Simulation summary

Re (space group P63/mmc), Ni_Re at the (0001) I2 stacking fault by RPBE on r²SCAN geometries (remark: not checked against measurements) -> E_seg at the site nearest the fault plane, negative for binding 0.148 eV, segregation energy at the lowest-energy site near the fault (negative = bound) 0.017 eV
clean Si(001)-2×1, reaction SiH3CH3(g) → SiH3* + CH3* (dissociative adsorption; the two halves go to the two atoms of one dimer) at whichever two nearby dimer atoms give the lowest path (bare Si and bare Si), 2.36 nm² cell by rev-vdW-DF2//r²SCAN+rVV10 (remark: not checked against measurements) -> adsorption energy prior to reaction, negative for binding -0.55 eV, product energy referenced to the separated reactants -2.13 eV